Computed values

r²SCAN gives Ca2InRhO6 [P21/c] a magnetic moment of 0.00 μB/atom.